With r²SCAN, we obtain for cubic K2PtBr6 (Fm-3m) (+1.2% shear strain between [110] and [001]) a mh* (harmonic average over directions) of 1.107 m₀, an E_strain of 0.136 meV/atom and a shear stress τ of 0.118 GPa.

Calculations on CuGeO2 (P4/nmm) with PBE yield an a-axis length of 3.785 angstrom, a length of lattice vector c of 8.162 angstrom, a density of 4.776 g/cm3, an average nearest-neighbor distance ⟨dNN⟩ of 2.045 angstrom, a minimum distance from Cu to its nearest neighbors of 1.965 angstrom and a maximum distance from Cu to its first-shell neighbors of 1.965 angstrom.